Computed values

| crystal | space group | case | method | remark | result |
|---|---|---|---|---|---|
| Cd2GeAs4 | Pnma | (001) surface plane | RPBE | on (001), C nearest to Cd, O to As and Cd | final-state energy E_FS for CO2 dissociation (adjacent fragments, RPBE) 1.78 eV |
| Zr10In3Sn3 | P-62m | - | r2SCAN+rVV10 | - | V/N 22.6 Å3/atom |
| Ag2CdSiSe3S | Cm | H_i | the study of a defect (r2SCAN+rVV10, against HSE06's band edges) | - | defect formation energy at mid-gap under the most favorable growth conditions 1.50 eV |
| YbNiSb | F-43m | (210) surface | r2SCAN+rVV10 | - | surface energy γ 1.42 J m⁻² |
| LuY15Ag16Se32 | P1 | (11-1) surface plane | r2SCAN meta-GGA | - | surface energy γ 0.56 J m⁻² |
| La2BiTe | I41/amd | - | r2SCAN+rVV10 | - | magnetization M 0.00 μ_B/atom |
| LaGaBiSb | C2221 | - | r2SCAN+rVV10 | - | V/N 28.6 Å3/atom |
| KTl(CN)4 | I41/a | - | r2SCAN+rVV10 | - | modulus of elasticity in shear 5 GPa; modulus of elasticity in tension 14 GPa |
| Ti3Ta3N | Fd-3m | - | r2SCAN meta-GGA | - | D_calc 10.62 g/cc; E_hull (compound itself excluded from the hull) 321 meV/atom; cohesive energy per atom 6.41 eV atom⁻¹; DOS at E_F 0.95 per eV per atom |
| ScMgNi | Cmcm | - | RPA on RPBE's orbitals, for r2SCAN's lowest face | - | RPA surface energy 0.86 J m⁻² |
| ordered FeGa0.25Al0.75 | Pmmm | - | r2SCAN meta-GGA | - | modulus of elasticity in shear 80 GPa; modulus of elasticity in tension 202 GPa |
| Ho2VO4(PO4) | I-4m2 | (100) surface | r2SCAN meta-GGA | 4f levels left out | EA (semi-local DFT) 4.50 eV; semi-local DFT ionization potential (IP) 7.94 eV |
| La2Pt4ZnSi3 | P-4m2 | - | r2SCAN meta-GGA | - | D_calc 10.85 g/cc; E_hull (compound itself excluded from the hull) -10 meV/atom; cohesive energy per atom 5.74 eV atom⁻¹; DOS at E_F 0.49 per eV per atom |
| CoNiSi4 | R-3m | single lead impurity atom | r2SCAN meta-GGA | - | enthalpy of solution of Pb 2.77 eV; E_sol(Pb) at the solubility limit 2.77 eV; volume change per Pb solute atom 14.1 Å³ |
| HfTi4BN4 | I4/m | - | r2SCAN meta-GGA | - | V/N 10.3 Å3/atom |
| SrPb7Ti8O24 | Pm-3m | - | HSE06 hybrid DFT | - | calculated band gap E_g 2.70 eV |